Simulation summary

DFT (r2SCAN) run on MgCd2O3 (space group P-3m1), temperature: 300 finished: c-axis phonon thermal conductivity κ_ph at T = 300 K (Boltzmann transport equation, r²SCAN meta-GGA) = 5.97 W/m-K